Computed values

| crystal | space group | system | theory | surface energy γ [J m-2] |
|---|---|---|---|---|
| YZr2F11(100) surface | Ibam | terminated by F (out of ZrF) over 2 F, Zr (out of ZrF) and 2 F | DFT (r2SCAN) | 0.61 |